Ge(100)-(2×1), with one SH and one H on each dimer, and every SH on the same side of the row, etch step (*Ge)2(*GeH)Ge(SH) + HF(g) + H2O(g) → (*Ge)2GeF(SH) + *GeH2 + H2O(g) (HF breaking the Ge-Ge dimer bond, with H2O as the proton's relay), at a site where one Ge atom starts bonded to S at 2.26, Ge at 2.45, Ge at 2.46, Ge at 2.50 Å, 1.28 nm² cell by transition-state theory on r2SCAN+rVV10 (remark: this method missed its lab check on barriers) => log10(k/s⁻¹) from the adsorbed state at 25 °C -13.9, log10(k/s⁻¹) from the adsorbed state at 250 °C -3.0, log10(k/s⁻¹) from the adsorbed state at 600 °C 2.7
α-cristobalite SiO2(101) with mixed OSiMe3/OH termination (2.4 and 2.4 nm⁻², respectively), etch step (*O)Si(CH3)3 + HF(g) + H2O(g) → *OH + H2O(g) + SiF(CH3)3(g) (HF breaking the last Si-O back bond, with H2O as the proton's relay), 1.63 nm² cell by transition-state theory on RPBE//r2SCAN+rVV10 (remark: r2SCAN+rVV10 missed its lab check on barriers) => log10(k/s⁻¹) from the adsorbed state at 25 °C -17.6, log10(k/s⁻¹) from the adsorbed state at 250 °C -5.0, log10(k/s⁻¹) from the adsorbed state at 600 °C 1.6
bare Ta(110), reaction OH* → O* + H* (ligand's decomposition on a metal; following H2O → OH* + H), 1.23 nm² cell by transition-state theory on RPBE//r2SCAN+rVV10 (remark: not checked against measurements) => log₁₀ of the first-order rate constant for barrier crossing at 100 °C, in s⁻¹ 6.3, log₁₀ of the first-order rate constant for barrier crossing at 200 °C, in s⁻¹ 7.8, log₁₀ of the first-order rate constant for barrier crossing at 300 °C, in s⁻¹ 8.7, log₁₀ of the first-order rate constant for barrier crossing at 400 °C, in s⁻¹ 9.4
bare anatase TiO2(101), reaction SiCl3* → SiCl2* + Cl* (further dissociation; following Si2Cl6 → SiCl3* + SiCl3*; the grafted Si is bonded to one O of the surface; SiCl3 = trichlorosilyl), 1.16 nm² cell by transition-state theory on r2SCAN+rVV10 (remark: not checked against measurements; other bonds change too) => log k (base 10, s⁻¹) relative to the beginning of the reaction pathway, T = 100 °C -9.4, log k (base 10, s⁻¹) relative to the beginning of the reaction pathway, T = 200 °C -4.9, log k (base 10, s⁻¹) relative to the beginning of the reaction pathway, T = 300 °C -1.9, log k (base 10, s⁻¹) relative to the beginning of the reaction pathway, T = 400 °C 0.2
monolayer hexagonal BN, reaction ZnEt2 → ZnEt* + Et* (dissociative adsorption), 1.35 nm² cell by transition-state theory on rev-vdW-DF2//r2SCAN+rVV10 (remark: r2SCAN+rVV10 missed its lab check on barriers) => log10(k/s⁻¹) from the adsorbed state at 300 °C -0.9, log10(k/s⁻¹) from the adsorbed state at 400 °C 1.0
otherwise H-covered Si(001)-2×1, reaction B(CH3)3(g) → B(CH3)2* + CH3* (dissociative adsorption) at neighbouring atoms of two dimers in one row (bare Si and bare Si), 2.36 nm² cell by transition-state theory on rev-vdW-DF2//r2SCAN+rVV10 (remark: r2SCAN+rVV10 missed its lab check on barriers) => log10(k/s⁻¹) from the adsorbed state at 400 °C 10.7, log10(k/s⁻¹) from the adsorbed state at 600 °C 11.2, log10(k/s⁻¹) from the adsorbed state at 800 °C 11.5, log10(k/s⁻¹) from the adsorbed state at 1000 °C 11.7
amorphous Si3N4 with 4.3 NH2 and 4.3 NH per nm², etch step (*N)2(*NH)SiF + HF(g) + H2O(g) → (*N)(*NH)SiF2 + *NH + H2O(g) (HF breaking the Si-N back bond (to *N), with H2O as the proton's relay), at the Si that starts bonded to F at 1.61, N at 1.70, N at 1.78 and N at 1.82 Å, whose 1.78 Å bond breaks, 1.16 nm² cell by transition-state theory on RPBE//r2SCAN+rVV10 (remark: r2SCAN+rVV10 missed its lab check on barriers; a lower path may exist; its edge-sharing tetrahedra may be unusually reactive; one patch of a glass that a learned potential made; one site of one small amorphous model; the surface is metastable, as it has a lower form) => log10(k/s⁻¹) for barrier crossing from the adsorbed state at 25 °C -22.1, log10(k/s⁻¹) for barrier crossing from the adsorbed state at 250 °C -7.3, log10(k/s⁻¹) for barrier crossing from the adsorbed state at 600 °C 0.6
otherwise clean GaP(110), reaction CH3* → CH2* + H* (decomposition of an adsorbed fragment; the group's H moves to a surface P atom that is three or more bonds from its site, and its C atom bonds to a surface Ga atom that is two bonds from its site) at two bonded surface atoms (Ga-CH3 and P-H), 1.25 nm² cell by transition-state theory on RPBE//r2SCAN+rVV10 (remark: r2SCAN+rVV10 missed its lab check on barriers) => base-10 logarithm of the rate constant in s⁻¹ for crossing the activation barrier at 400 °C -8.4, base-10 logarithm of the rate constant in s⁻¹ for crossing the activation barrier at 550 °C -4.7, base-10 logarithm of the rate constant in s⁻¹ for crossing the activation barrier at 700 °C -2.0
hydroxylated rutile SnO2(110), with 4.7 terminal OH and 4.7 bridging OH per nm², reaction O-SnI3* + H2O → O-SnI2(OH)* + HI (co-reactant's ligand exchange; following O-H* + SnI4 → O-SnI3* + HI; the grafted Sn is bonded to one O and one OH of the surface), 1.29 nm² cell by transition-state theory on r2SCAN+rVV10 (remark: this method missed its lab check on barriers; sensitive to the slab's thickness; the products lie above the transition state; the saddle may be that of another motion) => log10(k/s⁻¹) from the adsorbed state at 300 °C 4.6, log10(k/s⁻¹) from the adsorbed state at 400 °C 6.0
(10-10) surface of GaN with one NH2 group on each outermost gallium atom and one hydrogen atom on each outermost nitrogen atom, reaction N-H* + WF6 → N-WF5* + HF (first ligand exchange), 0.99 nm² cell by transition-state theory on HSE06-D3(BJ)//r2SCAN+rVV10 (remark: r2SCAN+rVV10 missed its lab check on barriers; other bonds change too) => log10(k/s⁻¹) from the adsorbed state at 100 °C 2.3, log10(k/s⁻¹) from the adsorbed state at 200 °C 4.6, log10(k/s⁻¹) from the adsorbed state at 300 °C 6.1, log10(k/s⁻¹) from the adsorbed state at 400 °C 7.1
hydroxylated α-Al2O3(0001) (15.3 bridging OH nm⁻²), reaction O-H* + (O)2Ta(NtBu)(NEt2)* → (O)3Ta(NtBu)* + HNEt2 (later ligand exchange; following O-H* + Ta(NtBu)(NEt2)3 → O-Ta(NtBu)(NEt2)2* + HNEt2 and then O-H* + O-Ta(NtBu)(NEt2)2* → (O)2Ta(NtBu)(NEt2)* + HNEt2; the grafted Ta is bonded to two O and one OH of the surface), 1.37 nm² cell by transition-state theory on r2SCAN+rVV10 (remark: this method missed its lab check on barriers; the products lie above the transition state) => base-10 logarithm of the rate constant in s⁻¹ for crossing the activation barrier at 100 °C 10.5, base-10 logarithm of the rate constant in s⁻¹ for crossing the activation barrier at 200 °C 11.0, base-10 logarithm of the rate constant in s⁻¹ for crossing the activation barrier at 300 °C 11.3, base-10 logarithm of the rate constant in s⁻¹ for crossing the activation barrier at 400 °C 11.6
TaN(0001) (θ phase), NH-terminated with every next-layer N site filled by NH, reaction N-H* + MoO2Cl2 → N-MoO2Cl* + HCl (first ligand exchange), 0.89 nm² cell by transition-state theory on rev-vdW-DF2//r2SCAN+rVV10 (remark: r2SCAN+rVV10 missed its lab check on barriers; a higher saddle may lie on the way; a lower path may exist; a structure isn't fully relaxed; its electronic state is in doubt) => log10(k/s⁻¹) from the adsorbed state at 100 °C -1.2, log10(k/s⁻¹) from the adsorbed state at 200 °C 1.5, log10(k/s⁻¹) from the adsorbed state at 300 °C 3.2, log10(k/s⁻¹) from the adsorbed state at 400 °C 4.4
Pt(111) clean surface, reaction WCl4* → WCl3* + Cl* (further dissociation; following WCl5 → WCl4* + Cl*; the grafted W is bonded to three Pt of the surface), 1.07 nm² cell by transition-state theory on rev-vdW-DF2//r2SCAN+rVV10 (remark: not checked against measurements; its electronic state is in doubt) => log₁₀ of the first-order rate constant for barrier crossing at 100 °C, in s⁻¹ 10.1, log₁₀ of the first-order rate constant for barrier crossing at 200 °C, in s⁻¹ 10.6, log₁₀ of the first-order rate constant for barrier crossing at 300 °C, in s⁻¹ 11.0, log₁₀ of the first-order rate constant for barrier crossing at 400 °C, in s⁻¹ 11.2
(100) surface of δ-ZnCl2, ligand transfer Cl* + Zn(C2H5)2 → C2H5* + ZnCl(C2H5), which hands C2H5 to a top Zn atom (originally bonded to 4 Cl), 1.82 nm² cell by transition-state theory on ωB97M-V//r2SCAN+rVV10 (remark: r2SCAN+rVV10 missed its lab check on barriers; a lower path may exist; the products lie above the transition state; the saddle may be that of another motion) => log10(k/s⁻¹) from the adsorbed state at 150 °C 2.2, log10(k/s⁻¹) from the adsorbed state at 250 °C 4.1, log10(k/s⁻¹) from the adsorbed state at 350 °C 5.4
Si0.5Ge0.5(100)-(2×1), with one H on each dimer atom, reaction Si-H* + AlCl3 → Si-AlCl2* + HCl (ligand exchange on a hydrogen-ended surface), 1.22 nm² cell by transition-state theory on rev-vdW-DF2//r2SCAN+rVV10 (remark: not checked against measurements; one random arrangement of the alloy; the products lie above the transition state) => log10(k/s⁻¹) from the adsorbed state at 300 °C 1.6, log10(k/s⁻¹) from the adsorbed state at 400 °C 3.3
otherwise clean InN(11-20), reaction H* + H* → H2(g) (recombinative desorption) at two bonded surface atoms (In-H and N-H), 1.40 nm² cell by transition-state theory on r2SCAN+rVV10 (remark: this method missed its lab check on barriers) => log₁₀ of the first-order rate constant for barrier crossing at 400 °C, in s⁻¹ -1.8, log₁₀ of the first-order rate constant for barrier crossing at 550 °C, in s⁻¹ 0.9, log₁₀ of the first-order rate constant for barrier crossing at 700 °C, in s⁻¹ 2.8
hydroxylated β-Ga2O3(010), with 5.8 terminal OH and 5.8 bridging OH per nm², reaction O-H* + SiH3(NiPr2) → O-SiH3* + HNiPr2 (first ligand exchange), 1.37 nm² cell by transition-state theory on HSE06-D3(BJ)//r2SCAN+rVV10 (remark: r2SCAN+rVV10 missed its lab check on barriers; other bonds change too) => log10(k/s⁻¹) from the adsorbed state at 100 °C 5.0, log10(k/s⁻¹) from the adsorbed state at 200 °C 6.3, log10(k/s⁻¹) from the adsorbed state at 300 °C 7.2, log10(k/s⁻¹) from the adsorbed state at 400 °C 7.8
GaAs(110), with one OH on each top Ga and one H on each top As, etch step *Ga + *OH + HCl(g) → *Ga-Cl + H2O(g) (HCl turning OH into H2O), 1.35 nm² cell by transition-state theory on r2SCAN+rVV10 (remark: not checked against measurements; a higher saddle may lie on the way; the saddle covers only a later part of the step; the surface is metastable, as it has a lower form) => log10(k [s⁻¹]) from the initial minimum at 25 °C 11.0, log10(k [s⁻¹]) from the initial minimum at 250 °C 11.7, log10(k [s⁻¹]) from the initial minimum at 600 °C 12.1
amorphous Ta2O5 with 4.7 OH/nm², reaction O-H* + O-AlMeCl* → (O)2AlCl* + CH4 (later ligand exchange; following O-H* + AlMe2Cl → O-AlMeCl* + CH4; the grafted Al is bonded to one O and two OH of the surface), 1.27 nm² cell by transition-state theory on r2SCAN+rVV10 (remark: this method missed its lab check on barriers; one patch of a glass that a learned potential made) => log₁₀ of the first-order rate constant for barrier crossing at 100 °C, in s⁻¹ 3.3, log₁₀ of the first-order rate constant for barrier crossing at 200 °C, in s⁻¹ 5.1, log₁₀ of the first-order rate constant for barrier crossing at 300 °C, in s⁻¹ 6.3, log₁₀ of the first-order rate constant for barrier crossing at 400 °C, in s⁻¹ 7.1
otherwise clean GaSb(110), reaction Cl* + H* → HCl(g) (recombinative desorption) at two bonded surface atoms (Ga-Cl and Sb-H), 1.58 nm² cell by transition-state theory on r2SCAN+rVV10 (remark: this method missed its lab check on barriers) => log₁₀ of the first-order rate constant for barrier crossing at 400 °C, in s⁻¹ 4.1, log₁₀ of the first-order rate constant for barrier crossing at 550 °C, in s⁻¹ 5.7, log₁₀ of the first-order rate constant for barrier crossing at 700 °C, in s⁻¹ 6.9